We ran N12 on Pd3IrGeSi3 (R3) and found that its density of electronic states g(E) within roughly 0.2 eV on either side of the Fermi level is 0.353 states/eV per atom.